Crystal; Symmetry; Theory; ΔE_mix vs. C2/m Pb₆S₅ and C2/m Pb₆Se₅ [meV/atom]
Pb₆Se₄S; C2, #5; DFT-HSE06; 5.125